Task: estimate the r2SCAN result for tetragonal Mn<sub>4</sub>CuGa [P4/mmm].
Answer: modulus of rigidity (G) 48 GPa and Young's modulus of elasticity 122 GPa